formula & theory & barrier height for holes going from the film to the substrate [eV] & barrier height for electrons going from the substrate to the film [eV] \\
\hline
tetragonal InGaSb$_{2}$(100) [zincblende (110)]/orthorhombic LiC(112) & r2SCAN+rVV10 with HSE06 band edges & 3.73 & -0.83 \\